DFT results

[r2SCAN+D3(BJ)-ATM] triclinic C10H2CuF12O4 (P-1, no. 2), 1 GPa: computed band gap = 1.81 eV
[r2SCAN+D3(BJ)] tetragonal Bi4Ge3O12 (I4/mmm, no. 139), under uniaxial strain of +3% in the [110] direction (remark: doubtful: two programs disagree under rev-vdW-DF2): computed band gap = 1.52 eV [experimental value: unstrained Bi4Ge3O12 (eulytite, I-43d): band gap 4.1 eV (298 K, approximate)]